* C2GeMn6Pb (P4/mmm, No. 123): LDA magnetization M 0.7 μB per atom
* chromium iron oxide CrFe3O6 (R3, No. 146): PBEsol magnetization M 0.2 μB per atom
* cesium cobalt fluoride CsCo2F5 (Imma, No. 74): r2SCAN magnetization M 0.0 μB per atom
* scandium vanadium telluride ScVTe4 (P-6m2, No. 187): LDA magnetization M 0.2 μB per atom
* H2CoO2 (C2/m): LDA+U magnetization M 0.0 μB per atom
* manganese nickel fluoride MnNiF4 (Cmmm, No. 65), +2.25% biaxial (100) strain at constant perpendicular cell length: PBEsol magnetization M 0.5 μB per atom
* full-Heusler Co2MnSi: AM05 magnetization M 1.2 μB per atom; vs measured: saturation moment per atom = 1.25 μB (L2_1 Heusler)
* RhMn intermetallic (P4/mmm, No. 123): WC (remark: not the ground state) magnetization M 0.6 μB per atom
* iron antimonide FeSb (Cmcm, No. 63), (001) biaxial strain, ε = -0.5%: rSCAN magnetization M 0.0 μB per atom
* Hf2TiVO8 (Cm), -1% biaxial strain in the (100) plane: r2SCAN magnetization M 0.1 μB per atom
* Rb4NiCr2O6 (C2/m): r2SCAN magnetization M 0.0 μB per atom
* TiNbO4 (I-4m2): TPSS magnetization M 0.1 μB per atom